1. La3GaN (lanthanum gallium nitride) in Imma, #74, (100)-oriented surface: r²SCAN surface energy 0.91 J/m²
2. (010) Cs3BAs2 surface in C2/c, #15: r²SCAN+rVV10 surface energy 0.26 J/m²
3. (111) intermetallic NiGa2 surface in Im-3m, #229, spin polarization neglected: r²SCAN surface energy 1.12 J/m²
4. InSe in Pnnm, (101) surface: r²SCAN+rVV10 surface energy 0.48 J/m²
5. Sr6AlZr2Ge2TaO18 in I4/m, (100) surface: r²SCAN surface energy 1.42 J/m²
6. (010) VLiSiO4 surface in Pnma, #62: r²SCAN surface energy 1.03 J/m²
7. MoAlSi (molybdenum aluminum silicide) in C2, #5, (201)-oriented surface: r²SCAN surface energy 2.12 J/m²
8. (001) strontium dioxide surface in I4/mmm, #139: r²SCAN surface energy 0.32 J/m²
9. (110) SbO5P surface in C2/c, #15: r²SCAN+rVV10 surface energy 1.18 J/m²
10. (101) Si5O4N4 surface in Pmn21, #31: r²SCAN (remark: may be polar) surface energy 2.19 J/m²
11. La3InSe6 in Cmc21, (110) surface: r²SCAN+rVV10 surface energy 0.60 J/m²
12. (201) orthorhombic Ni4B3 surface, spin polarization neglected: GGA-PBEsol surface energy 2.67 J/m²
13. TbIrP (terbium iridium phosphide) in I41md, #109, (110)-oriented surface: r²SCAN surface energy 1.40 J/m²
14. (-221) BeHfMg11Si11As24 surface in P1, #1: r²SCAN surface energy 0.75 J/m²
15. Hf4Cd3PbN2 (hafnium cadmium lead nitride) in P-3m1, #164, (0001)-oriented surface: LDA surface energy 0.67 J/m²
16. (331) half-Heusler niobium iron antimonide surface, spin polarization neglected: r²SCAN (remark: may be polar) surface energy 2.23 J/m²
17. (311) intermetallic Zr2W3Re surface in P4332, #212: r²SCAN surface energy 3.15 J/m²
18. Sc2HfGe4Se9 in P-1, (010) surface: r²SCAN+rVV10 surface energy 0.33 J/m²
19. vysotskite (PdS) in P42/m, (101) surface: r²SCAN surface energy 0.94 J/m²
20. (110) intermetallic NbZn2Al surface in P4/mmm, #123: r²SCAN surface energy 2.12 J/m²
21. (011) cotunnite-type calcium difluoride surface: r²SCAN+rVV10 surface energy 0.81 J/m² [measured: CaF2 (Fm-3m): surface energy 0.45 J/m² (298 K)]
22. Ga2Hf5N3 (gallium hafnium nitride) in R-3m, #166, (10-11)-oriented surface: r²SCAN surface energy 1.93 J/m²
23. BaEuO2 in R-3m, (10-17) surface: r²SCAN surface energy 0.58 J/m²
24. InPa2O6 (indium protactinium oxide) in P-3m1, #164, (0001)-oriented surface: r²SCAN+rVV10 (remark: may be polar) surface energy 1.26 J/m²
25. Hf3W5Se10Cl6F6 in Amm2, (140) surface: r²SCAN+rVV10 (remark: perhaps lowered by a distortion) surface energy 1.04 J/m²
26. (22-3) Ir2Rh5Ta4Hf2Sb7 surface in C2, #5: r²SCAN (remark: may be polar) surface energy 1.79 J/m²
27. (111) BeBaHF3 surface in Pnma, #62: r²SCAN surface energy 0.52 J/m²
28. (001) Al3KAs2S2 surface in I-4m2, #119: r²SCAN+rVV10 surface energy 0.46 J/m²
29. (10-11) C40 tungsten silicide surface: r²SCAN+rVV10 (remark: may be polar) surface energy 2.32 J/m²
30. (100) intermetallic Ni2PtGa3 surface in P212121, #19, spin polarization neglected: r²SCAN surface energy 1.39 J/m²
31. UNiSi2 (uranium nickel silicide) in Cmcm, #63, (001)-oriented surface: r²SCAN surface energy 1.59 J/m²
32. Fe2GaB2 (iron gallium boride) in I41/amd, #141, (116)-oriented surface: r²SCAN surface energy 2.03 J/m²